DFT results

| Compound | Symmetry | Functional | Lowest ω_opt(Γ) (< 0 if imaginary) [cm-1] |
|---|---|---|---|
| K2GeClBr3 | Immm | DFT-HSE06 | -117.9 |